Computed values

MoTa2O8 [Cmcm]; r2SCAN+rVV10; shear modulus G 61 GPa; tensile modulus 163 GPa
HfTi4N4 [I4/m]; DFT (r2SCAN); shear modulus G 140 GPa; tensile modulus 352 GPa
HfLaSb [I4/mmm]; DFT (r2SCAN); shear modulus G 40 GPa; tensile modulus 101 GPa
SnPbBaTeSe2 [Cm]; r2SCAN+rVV10; shear modulus G 20 GPa; tensile modulus 50 GPa
Ti2FeNiO6 [P-1]; r2SCAN+U; shear modulus G 68 GPa; tensile modulus 183 GPa
La4C9 [R3c]; r2SCAN+rVV10; shear modulus G 44 GPa; tensile modulus 116 GPa
Ti3Ge2N2 [P6_3/mmc]; DFT (r2SCAN); shear modulus G 102 GPa; tensile modulus 258 GPa
Pd2NiCa2 [Immm]; DFT (r2SCAN); shear modulus G 31 GPa; tensile modulus 83 GPa
IrOs [P4/nmm]; DFT (r2SCAN); shear modulus G 263 GPa; tensile modulus 648 GPa
GdAlO3 perovskite [Pnma]; DFT (r2SCAN); shear modulus G 123 GPa; tensile modulus 307 GPa [experiment: shear modulus = 120 GPa (perovskite, isotropic aggregate value)]
Rh2YLa [Amm2]; DFT (r2SCAN); shear modulus G 25 GPa; tensile modulus 67 GPa
BaFeNiCuGe2 [P-6m2]; DFT (r2SCAN); shear modulus G 37 GPa; tensile modulus 96 GPa
Ba4Zn2O [P4/mmm]; DFT (r2SCAN); shear modulus G 18 GPa; tensile modulus 43 GPa
Sc15MnGdBa15O40 [P1]; DFT (r2SCAN); shear modulus G 52 GPa; tensile modulus 135 GPa
Co2TcO4(OH)3 [R-3]; r2SCAN+U+rVV10; shear modulus G 16 GPa; tensile modulus 43 GPa
Pt9Si2As6 [Fm-3m]; r2SCAN+rVV10; shear modulus G 24 GPa; tensile modulus 69 GPa
Al4Ag3Ta4C2 [P-3m1]; DFT (r2SCAN); shear modulus G 80 GPa; tensile modulus 204 GPa
AlW(PO4)3 [R-3]; DFT (r2SCAN); shear modulus G 53 GPa; tensile modulus 126 GPa
ScNiMgLiO4 [P4/mmm]; r2SCAN+U; shear modulus G 122 GPa; tensile modulus 299 GPa
Fe2TiO4 [C2/m]; r2SCAN+U; shear modulus G 40 GPa; tensile modulus 113 GPa
Ba2B2O5 (barium pyroborate) [P2_1]; DFT (r2SCAN); shear modulus G 21 GPa; tensile modulus 56 GPa
RhNb3 [P4/mmm]; DFT (r2SCAN); shear modulus G 59 GPa; tensile modulus 162 GPa
Al11InSb12 [Pmn2_1]; r2SCAN+rVV10; shear modulus G 31 GPa; tensile modulus 79 GPa
Sr12Na4K2O15 [I4/mmm]; r2SCAN+rVV10; shear modulus G 47 GPa; tensile modulus 116 GPa
RbBe2Al7V2O18 [R-3m]; DFT (r2SCAN); shear modulus G 40 GPa; tensile modulus 100 GPa
Pb2In3Cu3Pt2Hf5 [Cm]; r2SCAN+rVV10; shear modulus G 67 GPa; tensile modulus 170 GPa
NaMo3Se3 [Pnma]; r2SCAN+rVV10; shear modulus G 16 GPa; tensile modulus 42 GPa
LiGeO2F [Pm]; r2SCAN+rVV10; shear modulus G 98 GPa; tensile modulus 244 GPa
Hf4Ba6O13 [P4/mmm]; DFT (r2SCAN); shear modulus G 71 GPa; tensile modulus 175 GPa
TiSi (titanium monosilicide) [Cmcm]; DFT (r2SCAN); shear modulus G 99 GPa; tensile modulus 244 GPa [experiment: TiSi (Pnma): Young's modulus = 214.84 GPa]
orthorhombic palladium disulfide [Pbca]; r2SCAN+rVV10; shear modulus G 27 GPa; tensile modulus 69 GPa
CoSbSe [Pmn2_1]; r2SCAN+D3; shear modulus G 81 GPa; tensile modulus 197 GPa